Calculated properties

Ga4Zn2Se5S3 (P21, #4)
functional: DFT-r2SCAN
binding energy of a hydrogen-like donor: 29.9 meV
orbital radius of a hydrogen-like donor: 25.2 Å
static permittivity that screens a point charge: 9.5

Ga17Os6Sc6 (Fm-3m, #225)
functional: DFT-r2SCAN
bulk modulus: 114 GPa

ZrSrSiO5 (C2/c, #15), spin polarization neglected
functional: DFT-r2SCAN
volume: 13.5 Å³/atom

Al4Ga3SbAs6 (R3, #146)
functional: DFT-HSE06
net magnetic moment: 0.00 μB/atom

PtMg5Ca18O24 (P-1, #2)
functional: PBE0
volume: 12.9 Å³/atom

Zn2Sc3In5Sn2O18 (P3)
functional: DFT-r2SCAN
binding energy of a hydrogen-like donor: 22.5 meV
orbital radius of a hydrogen-like donor: 21.3 Å

TaGa2SbO8(010) slab (P2/c, #13)
functional: the study of adsorption in HSE06+D4 (starting from r2SCAN's structures)
adsorption energy of H2O by HSE06+D4: -0.92 eV

tetragonal Cu2S
functional: r2SCAN+rVV10
bulk modulus: 108 GPa

Ti2HfC2Sb2 (R-3m, #166)
functional: DFT-r2SCAN
formation energy: -0.78 eV/atom

Sn2Pt6Cs3Ge4(001) slab (Fmmm, #69)
functional: DFT-r2SCAN
surface energy: 0.27 J/m2

CuBSeS (Cc)
functional: r2SCANh
formation energy: -0.35 eV/atom

MnRu3 (P63/mmc), (20-21) surface
functional: DFT-r2SCAN
work function: 4.73 eV

Sb2Se3 (P21/m, #11)
functional: r2SCAN+rVV10
net magnetic moment: 0.00 μB/atom

BaSrCeO4 (Pnma)
functional: r2SCANh
volume: 17.2 Å³/atom

Ir2BaP2(10-10) slab (P3221, #154)
functional: DFT-r2SCAN
remark: may be polar
surface energy: 1.08 J/m2

In17Ir4La19 (P4/m, #83)
functional: DFT-r2SCAN
remark: the magnetic order is undecided
largest atomic moment: 0.18 μB
magnetisation: 0.00 T
size of the spin polarisation at Fermi level: 0.00 %
lead of parallel spins over the best other order: -3 meV per magnetic atom

ZnHfTa2O8 (C2/c)
functional: a learned potential, harmonic, on a structure that the potential relaxed and DFT didn't
lowest optical phonon at Γ (negative if imaginary) by a learned potential: 65 cm⁻¹
highest phonon at Γ without the LO shift by a learned potential: 864 cm⁻¹
lowest phonon among the waves that double the cell (negative if imaginary) by a learned potential: 50 cm⁻¹
most imaginary phonon (negative, or 0 if there is none) by a learned potential: 0 cm⁻¹
top of the phonon spectrum by a learned potential: 908 cm⁻¹
mean phonon frequency by a learned potential: 372 cm⁻¹

Ni2Fe3Mn3Ti4 (P-6m2, #187)
functional: DFT-r2SCAN
density: 6.50 g/cm³
energy above competing phases: 48 meV/atom
cohesive energy: 4.51 eV/atom
states at Fermi level: 0.62 per eV per atom

Hg2Pd5Mn (C2/m, #12)
functional: DFT-r2SCAN
net magnetic moment: 0.58 μB/atom

SnSbTe3 (R3m, #160)
functional: DFT-r2SCAN
formation energy: -0.16 eV/atom

Ir2GeSi(10-1) slab (P21/c, #14)
functional: DFT-r2SCAN
work function: 4.79 eV

TaNi6Te2 (I4mm)
functional: DFT-r2SCAN
calculated band gap: 0.00 eV

Na3ScF6 (R-3), (11-20) surface
functional: r2SCAN+rVV10
surface energy: 0.54 J/m2

CoHoSi(201) slab (Pnma, #62)
functional: DFT-r2SCAN
surface energy: 1.63 J/m2

Cu2HfAs2 (P-3m1, #164)
functional: DFT-r2SCAN
formation energy: -0.51 eV/atom

HgZnSn2P4 (I-42m)
functional: DFT-HSE06
calculated least direct gap: 0.77 eV
calculated band gap with spin-orbit coupling: 0.74 eV
density: 5.44 g/cm³
energy above competing phases: 15 meV/atom

SiPCl (R3m)
functional: r2SCAN+rVV10
density: 2.32 g/cm³
energy above competing phases: 17 meV/atom
cohesive energy: 3.93 eV/atom

Ir8Ru (I4/mmm, #139)
functional: DFT-r2SCAN
calculated band gap: 0.00 eV

beta-AlNaO2
functional: DFT-HSE06
calculated least direct gap: 5.69 eV
density: 2.76 g/cm³
energy above competing phases: -111 meV/atom
measured: density = 2.69 g/cm³

Ru4Ta8CsS2 (Cmcm, #63)
functional: r2SCAN+rVV10
volume: 20.2 Å³/atom

MoP2 (Cmc21, #36)
functional: DFT-r2SCAN
net magnetic moment: 0.00 μB/atom

WO6S(100) slab (P21/c, #14)
functional: r2SCAN+rVV10
semilocal ionisation energy: 9.62 eV
semilocal electron affinity: 6.88 eV